Computed values

Crystal	Case	Theory	Remark	Ta 4f7/2 core-level binding energy (CLBE, Fermi-level reference, aligned to one measured peak) [eV]	Ta 4f7/2 relative binding energy (substrate line set to zero) [eV]
bare Ta(110)	surface Ta atom (bonded to 10 Ta, and to Cl of the adsorbate; 0.1 Å above the adsorbate-free surface's top heavy atom; one of 6 alike) beside the adsorbed product of the step TiCl3* → TiCl2* + Cl* (earlier: TiCl4 dissociates at its bond to Cl), coverage 0.81 per nm²	PBEsol ΔSCF on r²SCAN+rVV10 geometries	its lab check passed, but had no case like this; may be in another magnetic state; the product may have lower forms	22.06	0.49